Simulation summary

At the HSE06 level, BeCdGe2Bi4 (space group I-4, tetragonal) shows a ΔEf of 0.2 eV/atom.
At the r2SCAN-L level, Ga2SiTe (space group I-42d, tetragonal) shows a ΔEf of -0.2 eV/atom.
According to r2SCAN, Ga4AlN5 (space group Imm2) has a ΔEf of -0.8 eV/atom.
At the PET-OMat-S (machine-learned potential) level, SrAl2Se4 (space group Cccm, orthorhombic) shows a ΔEf of -1.3 eV/atom.